Computed values

formula  symmetry  functional  result
Cd3S2Te2Zn  #35  DFT (PBEsol)  mean S–neighbor distance (4 nearest neighbors) 2.520 angstrom
S2Se2Ta3  #8  DFT (PBE)  mean S–neighbor distance (4 nearest neighbors) 2.541 angstrom; mean Se–neighbor distance (4 nearest neighbors) 2.640 angstrom